First-principles data

compound	symmetry	system	theory	E<sub>exf</sub> (HSE06+TS) [meV/Å^2]
Mg<sub>2</sub>Hg<sub>2</sub>Te<sub>3</sub>I<sub>2</sub>	I-4m2	scheme: MBD-FI, parts: layers	HSE06+TS (on r2SCAN+rVV10's structures)	13.2